Within DD-RSH-CAM, Al on Si's site in BaSrMgSi2O7 (space group P21) (site 2a at 0.46 0.2 0.88) is found to have a transition level above valence band (0/-1) of 3.07 eV and a transition level below conduction band (0/-1) of 5.55 eV. Within DFT-HSE06, the (101) surface of Ga2SnTe (space group I-42d) (ending in half a plane of Ga over Te, from the bulk band edges) is found to have an ionization potential of 4.67 eV. Oxygen replacing chlorine (O_Cl) in Na3DyCl6 (space group P21/c) (4e (0.25, 0.69, 0.42)) was studied in DFT-HSE06 (remark: 4f levels left out), where its transition level above valence band (+2/+1) equals 0.44 eV, its transition level below conduction band (+2/+1) equals 6.32 eV, its transition level above valence band (+1/0) equals 1.78 eV, its transition level below conduction band (+1/0) equals 4.98 eV, its transition level above valence band (0/-1) equals 1.97 eV and its transition level below conduction band (0/-1) equals 4.80 eV. Within r2SCAN+rVV10 with HSE06 band edges, nitrogen replacing selenium (N_Se) in MgCd2ZnSe4 (space group I-4) (in the growth environment that most promotes this defect) is found to have a formation energy with Fermi level at valence band top (charge +1) of 3.09 eV, a formation energy with Fermi level at valence band top (charge 0) of 3.18 eV and a formation energy with Fermi level at valence band top (charge -1) of 3.54 eV. Within r2SCAN+rVV10, CrTe3 (space group P21/c) is found to have a formation energy of -0.28 eV/atom. Within r2SCAN+rVV10 with HSE06 band edges, Cl on O's site in Li2C6H4O8S2·2H2O (space group P-1) (site 2i at 0.11 0.86 0.65) is found to have a transition level above valence band (+1/0) of 2.08 eV, a transition level below conduction band (+1/0) of 2.10 eV, a transition level above valence band (0/-1) of 2.87 eV and a transition level below conduction band (0/-1) of 1.31 eV. Tb on Sr's site in Ba6SrZr(BO3)6 (space group R-3) (in the growth that favours it most) was studied in r2SCAN with HSE06 band edges (remark: further charges may be stable), where its formation energy with Fermi level at valence band top (charge +1) equals -4.01 eV and its formation energy with Fermi level at valence band top (charge 0) equals 0.49 eV. Interstitial hydrogen (H_i) in brannerite-type MgV2O6 (space group C2/m) (in the growth environment that most promotes this defect) was studied in r2SCAN with HSE06 band edges, where its formation energy with Fermi level in mid gap equals -0.14 eV. Within DFT-r2SCAN, a chemically disordered alloy of Ni0.143Mg1.857Si (space group Fm-3m) is found to have a mean nearest neighbour distances (Mg–Si) of 2.74 Å and a mean nearest neighbour distances (Ni–Si) of 2.52 Å. The (100) surface of CaCuO2 (space group P4/mmm) (ending in CuO over CaO) was studied in DFT-r2SCAN, where its work function equals 5.58 eV. Mo5O14 (space group P-1) was studied in r2SCAN+U, where its nearest neighbours (Mo–O) equals 1.74 Å. Within DFT-HSE06, the (130) facet of Sr2CdAs2 (space group Cmc21) (terminated by Sr over Cd, from the bulk band edges) is found to have an ionization potential of 3.33 eV.